| crystal | symmetry | system | method | calculated gap between filled and empty levels [eV] |
|---|---|---|---|---|
| monoclinic Ga7N4P3 | Cm | point defect C_N (site 2 of 4), 1 out of 12 | LDA | 0.000 |